Q: What does HISS give for Ge₃STe₂ [Cm]?
A: The calculated smallest direct gap is 1.308 eV and the hole mass (harmonic mean over directions) is 0.337 m_e.

Q: What does optPBE-vdW give for NbCrMo2C2N2 [P-3m1]?
A: The volume is 10.2 Å³/atom.

Task: estimate the SOGGA11-X result for barium nickel oxide (Ba₃NiO₄) [R3̄c] (+2% uniaxial strain along [0001]).
Answer: calculated band gap 5.92 eV

Q: What does TPSS give for calcium copper antimonide (CaCu₄Sb₂) [P4₂/mnm] (remark: doubtful: it includes the strain energy of another functional's geometry)?
A: The formation energy is -0.22 eV/atom.

Task: estimate the hybrid DFT (HSE06) result for Sn₅SiGe₆ [P3m1] (-3% biaxial strain in the (0001) plane).
Answer: density of states within about 0.4 eV of the Fermi level 0.036 states/eV per atom

Q: What does MS-PBEl give for NbRhCo4 [F-43m] (spins parallel)?
A: The magnetic moment is 1.06 μB/atom.

Task: estimate the hybrid DFT (HSE06) result for MgCd₅Te₅S [Cm] (on the lattice of Ca5MgTe5S).
Answer: calculated smallest direct gap 1.008 eV

Q: What does SCAN+rVV10 give for PbHgMg₄Se₄Te₂ [Cm]?
A: The hole mass (harmonic mean over directions) is 1.008 m_e.

Q: What does PET-OMat-S (machine-learned potential) give for intermetallic Ti₃Nb₃Pb₂ [R32] (remark: without LO-TO splitting)?
A: The highest zone-center phonon is 256 cm-1.

Q: What does rev-vdW-DF2 give for VS2 [R3m]?
A: The volume is 16.5 Å³/atom.

Task: estimate the hybrid DFT (HSE06) result for MnB₂GeO₆ [R3̄] (spins ferromagnetic).
Answer: volume 9.2 Å³/atom

Q: What does DFT (LDA) give for AlGa₆N₂As₅ [Cm] (remark: doubtful: it includes the strain energy of another functional's geometry)?
A: The formation energy is -0.36 eV/atom.

Q: What does sX-LDA give for cesium potassium silver antimonide (Cs₃K₂AgSb₂) [R3̄m]?
A: The calculated band gap is 1.05 eV.

Task: estimate the hybrid DFT (HSE06) result for Hf4BP3 [Pm-3m] (at 6 GPa).
Answer: calculated band gap 0.00 eV

Task: estimate the PBEsol+D3(BJ) result for Cd2Al2S4Se [P-3m1] (remark: doubtful: it includes the strain energy of another functional's geometry).
Answer: formation energy -0.83 eV/atom

Q: What does DFT (PBEsol) give for BiSr₂SbO₆ [C2/m]?
A: The shear modulus (Hill average) is 46.80 GPa, the Young's modulus (Hill average) is 125.5 GPa, the Poisson's ratio (Hill average) is 0.341, the longitudinal speed of sound in a polycrystal is 5.345 km/s and the transverse speed of sound in a polycrystal is 2.626 km/s.

Task: estimate the DFT (PBEsol) result for Mn2Al3Ga3 [C222] (+2.4% biaxial strain in the (001) plane).
Answer: longest distance from Mn to its first shell of neighbours 2.762 Å and strain normal to the (001) plane -1.267 %

Task: estimate the hybrid DFT (HSE06) result for potassium thallium indium chloride (K₄TlInCl₆) [C2/m] (+1.5% biaxial strain in the (010) plane).
Answer: calculated band gap 4.31 eV

Task: estimate the DFT (LDA) result for Al₂In₃P₃As₂ [R3m].
Answer: calculated smallest direct gap 0.661 eV

Q: What does DFT (PBEsol) give for Ruddlesden–Popper Ti₂Sr₃O₇ [I4/mmm] (-1.5% biaxial strain in the (110) plane)?
A: The electron effective mass is 0.57 m_e.

Task: estimate the r²SCAN+rVV10 result for intermetallic La₂Pt₈NiPd [P6̄m2].
Answer: density of states within about 0.4 eV of the Fermi level 0.688 states/eV per atom

Task: estimate the DFT (r2SCAN) result for barium silver aluminum fluoride (BaAgAlF₆) [P312] (at 1.5 GPa).
Answer: lattice constant a 5.713 Å, lattice constant c 5.013 Å, density 4.526 g/cm³, mean distance to the nearest neighbour 1.962 Å, shortest distance from F to its first shell of neighbours 1.811 Å and longest distance from F to its first shell of neighbours 1.811 Å

Task: estimate the r²SCAN+rVV10 result for HgKPS₄ [I4̄] (remark: doubtful: it relaxed to a cell whose proportions differ from the given one's by over 8%).
Answer: volume 29.2 Å³/atom

Task: estimate the DFT (PBEsol) result for intermetallic PtCd₄ [Ccce].
Answer: calculated band gap 0.00 eV

Task: estimate the DFT (PBEsol) result for Co4Au5 [I4/mmm] (remark: doubtful).
Answer: spin polarisation near the Fermi level -76.62 %

Task: estimate the DFT (r2SCAN) result for lithium trisilicate (Li₂Si₃O₇) [Pbcm] (+1.6% uniaxial strain along [100], other dimensions held).
Answer: electron effective mass 0.55 m_e

Q: What does PBEsol+D3(BJ) give for elemental bismuth (Bi) [Pnma] (started as Pnma) (remark: doubtful: the k-mesh, or the interpolation on it, may be too coarse)?
A: The density of states within about 0.2 eV of the Fermi level is 0.447 states/eV per atom and the mean Fermi velocity is 6.080 10⁵ m/s.

Q: What does rVV10 give for C16H16N2O4 [P-1] (remark: doubtful)?
A: The electron effective mass is 5.13 m_e.

Task: estimate the hybrid DFT (HSE06) result for aluminium diboride (AlB₂) [P6/mmm].
Answer: volume 8.4 Å³/atom

Q: What does rev-vdW-DF2 give for intermetallic FeNi₅Al [P4/mmm] (remark: not the ground state; doubtful: it includes the strain energy of another functional's geometry)?
A: The formation energy is -0.04 eV/atom.

Q: What does DFT (PBEsol) give for Sn5Se5S [Cm]?
A: The calculated band gap is 0.00 eV.

Task: estimate the PET-OMat-S (machine-learned potential) result for Ca2Pd3As [R-3m].
Answer: formation energy -0.77 eV/atom